Simulation summary

orthorhombic Cd$_2$MgSSe$_2$ (space group Imm2) by r2SCAN -> formation energy -1.03 eV/atom
tetragonal Rh$_4$Ru (space group I4/m) by r2SCAN -> formation energy 0.02 eV/atom
Ti8C2N3 (space group C2/m) by HSE06 (remark: doubtful: it includes the strain energy of another functional's geometry) -> formation energy -1.31 eV/atom
tetragonal Al$_2$Rh$_2$Ca (space group P4/mbm) by WC (remark: doubtful: it includes the strain energy of another functional's geometry) -> formation energy -0.82 eV/atom
Ca2AgGaN (space group P21/m) by HSE06 (remark: doubtful: it includes the strain energy of another functional's geometry) -> formation energy -0.52 eV/atom
orthorhombic V$_2$Ni$_3$O$_8$ (space group Cmce) by SOGGA (remark: doubtful: it includes the strain energy of another functional's geometry) -> formation energy -1.59 eV/atom
rhombohedral ordered In$_{0.6}$Al$_{0.4}$P$_{0.8}$Sb$_{0.2}$ (space group R3m) by mBEEF (remark: doubtful: it includes the strain energy of another functional's geometry) -> formation energy -0.36 eV/atom
SnGe3 (space group Cmcm) by HSE06 (remark: doubtful: it includes the strain energy of another functional's geometry) -> formation energy 0.04 eV/atom
tetragonal IrZrSb (space group P$\bar{4}$2m) by PET-OMat-S (machine-learned potential) -> formation energy -0.70 eV/atom
rhombohedral CuAcF$_6$ (space group R$\bar{3}$m) by PBEsol -> formation energy -2.78 eV/atom
orthorhombic Ni$_2$PtFe$_3$ (space group Pmma) by PBEsol -> formation energy -0.10 eV/atom
antipolar orthorhombic ZrO$_2$ by PBEsol -> formation energy -3.51 eV/atom [expt.: ZrO2 (α, monoclinic, P21/c): formation enthalpy -263.04 kcal/mol (single crystal, 298.15 K)]
orthorhombic Ta$_2$MgS$_4$ (space group Pnnm) by MS2 (remark: doubtful: it includes the strain energy of another functional's geometry) -> formation energy -1.27 eV/atom
monoclinic Bi$_2$Se$_3$O$_{10}$ (space group C2/c) by PBEsol -> formation energy -1.01 eV/atom
hexagonal Zr$_{12}$C$_6$As$_2$PSe$_3$ (space group P$\bar{6}$2m) by PBEsol -> formation energy -1.22 eV/atom
monoclinic WMoZrO$_8$ (space group Cc) by MS0 (remark: doubtful: it includes the strain energy of another functional's geometry) -> formation energy -2.51 eV/atom
rhombohedral ordered In$_{0.2}$Ga$_{0.8}$P (space group R3m) by r2SCAN+D3(BJ)-ATM (remark: doubtful: it includes the strain energy of another functional's geometry) -> formation energy -0.46 eV/atom
monoclinic Sn$_3$Cl$_8$ (space group P2$_1$/c) by rVV10 -> formation energy -1.16 eV/atom
cubic Cu$_{12}$Al$_3$Li (space group Im$\bar{3}$m) by vdW-DF3-opt1 (remark: doubtful: it includes the strain energy of another functional's geometry) -> formation energy -0.16 eV/atom
orthorhombic SnSr$_2$Sb$_2$ (space group Cmc2$_1$) by r2SCAN -> formation energy -0.89 eV/atom
monoclinic BiSc$_3$SeS$_5$ (space group P2$_1$/m) by PBEsol -> formation energy -1.51 eV/atom
Si4GeSn3 (space group P3m1) by HSE06 (remark: doubtful: it includes the strain energy of another functional's geometry) -> formation energy 0.14 eV/atom
tetragonal CrNb$_2$TaN$_2$ (space group P4/nmm) by r2SCAN -> formation energy -0.82 eV/atom
rhombohedral Fe$_2$Se$_3$ (space group R$\bar{3}$c) by r2SCAN -> formation energy -0.14 eV/atom
YAgZrS4 (space group Imma) by PBEsol -> formation energy -1.49 eV/atom
orthorhombic Al$_6$Ag$_2$As$_3$PTe$_4$ (space group Fmm2) by LDA (remark: doubtful: it includes the strain energy of another functional's geometry) -> formation energy -0.38 eV/atom
orthorhombic AgPt$_5$ (space group Cmmm) by r2SCAN -> formation energy 0.01 eV/atom
Ti4C3O (space group Pm-3m) by WC (remark: doubtful: it includes the strain energy of another functional's geometry) -> formation energy -1.40 eV/atom
orthorhombic WMoZr$_3$ (space group Cmcm) by SOGGA (remark: doubtful: it includes the strain energy of another functional's geometry) -> formation energy 0.14 eV/atom
cubic InMgLi$_2$ (space group Fm$\bar{3}$m) by PBEsol -> formation energy -0.25 eV/atom
hexagonal RuSc$_6$P$_2$ (space group P$\bar{6}$2m) by r2SCAN+rVV10+SOC -> formation energy -0.93 eV/atom
orthorhombic SnMo$_2$V$_3$ (space group Cmmm) by SCAN (remark: doubtful: it includes the strain energy of another functional's geometry) -> formation energy -0.10 eV/atom